Simulation summary

W$_2$C (No. 162), beryllium impurity atoms dissolved, rich limits set by the pure elements or spontaneous vacancies, ignoring other compounds by DFT-r2SCAN (remark: this method missed its lab check) => equilibrium activation energy for diffusion by the W vacancy mechanism, relative to its most stable site (W-rich limit) 3.82 eV, activation energy for W-vacancy-mediated diffusion at equilibrium under C-rich conditions, referenced to the most stable site 3.77 eV
WC (No. 187), yttrium impurity atoms dissolved, rich limits set by the pure elements or spontaneous vacancies, ignoring other compounds by RPBE on r²SCAN geometries (remark: the same calculation in r2SCAN missed its lab check; may not be converged with the cell's size; this route is in doubt) => equilibrium activation energy for diffusion by the W vacancy mechanism, relative to its most stable site (W-rich limit) 8.83 eV, activation energy for W-vacancy-mediated diffusion at equilibrium under C-rich conditions, referenced to the most stable site 8.42 eV